Calculated properties

## O vacancy near the interface of SiO2 on both polar faces of 4H-SiC, d = 5.0 Å into a-SiO2 from interface 1, 4H-SiC(0001) Si face / a-SiO2, 2 Si nearest neighbors
DFT-HSE06 results
remark: one site in one model; one charge is only metastable; this method missed its lab check
transition level above valence band of 4H-SiC (+2/0): -0.02 eV
transition level below conduction band of 4H-SiC (+2/0): 3.16 eV
transition level above valence band of amorphous SiO2 (+2/0): 2.34 eV
transition level below conduction band of amorphous SiO2 (+2/0): 5.13 eV
transition level above valence band of 4H-SiC (+1/0): -0.62 eV
transition level below conduction band of 4H-SiC (+1/0): 3.76 eV